DFT results

WHg2TlF6 in Immm, No. 71, sulfur replacing fluorine (S_F) (site 1 of 2), 1/18 substitution | r2SCAN+SOC | density of states within about 0.4 eV of the Fermi level: 0.563 states/eV per atom